* amorphous HfO2 with 6.7 OH per nm², reaction Hf(NEtMe)4 → Hf(NEtMe)3* + NEtMe* (Hf(NEtMe)4 = tetrakis(ethylmethylamido)hafnium), 1.19 nm² cell, gas at 10 Pa: transition-state theory on rev-vdW-DF2//r2SCAN+rVV10 (remark: this method missed its lab check on sticking probabilities; crowded by its periodic images; includes a rearrangement of the surface; one patch of a glass that a learned potential made; the product can fall back, so it assumes a further step that takes 1 s; with estimated vibrations) log10(r_net / s⁻¹) per site at 150 °C, competing reactions neglected -15.8, log10(r_net / s⁻¹) per site at 250 °C, competing reactions neglected -15.9, log10(r_net / s⁻¹) per site at 350 °C, competing reactions neglected -16.6, log10(r_net / s⁻¹) per site at 450 °C, competing reactions neglected -17.1